Computed values

[DFT (PBEsol)] AgS₂Y (No. 12): lowest q = 0 optical phonon frequency ν_opt (minus sign if imaginary) = 56.76 cm⁻¹
[HSE06 hybrid DFT] Pb₄SSe₄Sn (No. 87): calculated smallest direct gap = 0.554 eV
[DFT-LDA] CaGa₂Mg₅ (No. 71), cadmium substitutional on gallium, 1 out of 6 (remark: doubtful: it includes the strain energy of another functional's geometry): energy of substitution = 0.24 eV
[DFT (PBEsol)] OSrTeZn(100) slab (No. 36), 6.4 Å thick layer: calculated electronic band gap = 2.24 eV
[SCAN0] GaIn₆P₆Sb (No. 8) (remark: doubtful: the run may have ended in a false, metastable or unconverged electronic or spin state): calculated width of the largest electronic gap close to EF = 0.946 eV, calculated gap between the highest occupied and lowest unoccupied levels = 0.946 eV
[r2SCAN meta-GGA] MoRh₄Zr₅ (No. 123): ΔHf = -0.68 eV per atom
[DFT (PBEsol)] YAl, (001) film, about 11 Å thick, with Ga for the outermost Al: DOS within ~0.2 eV of EF = 0.843 states/eV per atom
[r2SCAN meta-GGA] FeGe₂Nb (No. 129), titanium substitutional on niobium, 1 out of 8: a-axis lattice constant = 3.638 Å, lattice parameter c = 9.220 Å, ⟨dNN⟩ (dopant site, 12-fold coordination) = 2.846 Å, per-atom volume change ΔV/V0 = -0.273 %